Simulation summary

compound	method	remark	Δz of Y above the outermost atomic plane (q = +1) [Å]	net atomic charge of Y from Bader analysis, charge state +1 [e]	M_tot (spin only, q = 0) [Bohr magnetons]	d_min(Y–Se) in charge state 0 [Å]	net atomic charge of Y from Bader analysis, charge state 0 [e]	M_tot (spin only, q = -1) [Bohr magnetons]
free-standing single layer of 1T-PtSe2 with one adsorbed yttrium atom	HSE06	the same atoms are lower as another defect; such sites, shapes and spins missed their lab check	0.83	1.86	1	2.59	1.86	0.0